DFT results

We ran TASK on N on O's site near the interface of amorphous Al2O3 on amorphous InGa3Zn2O8 (0.7 Å into the amorphous Al2O3 from interface 1, at a site bonded to 3 Al) (remark: one site in one model; the glass itself may hold the carrier; includes a wider rearrangement of the stack; not converged with the cell's size; an unsure charge correction; the same calculation in HSE06 missed its lab check) and found that its (+5/+4) charge transition level above the VBM of amorphous InGa3Zn2O8 is 0.50 eV and its (+4/+1) charge transition level above the VBM of amorphous InGa3Zn2O8 is 0.19 eV. When near-interfacial O_i defect in an a-HfO2/a-InGa3Zn2O8 stack (0.3 Å into the amorphous InGa3Zn2O8 from interface 1, bonded to 1 O + 2 Zn at charge +1, bonded to 2 Hf + 2 Zn at charge -2) is calculated with HISS (remark: one site in one model; not converged with the cell's size; the same calculation in HSE06 missed its lab check), the (+1/0) charge transition level above the VBM of amorphous InGa3Zn2O8 is 2.28 eV.